Computed values

r2SCAN predicts that orthorhombic SrYLuH8 (Pmmm) ((1+1) SL) has an average bond length from Lu to its 8 closest atoms of 2.167 Å.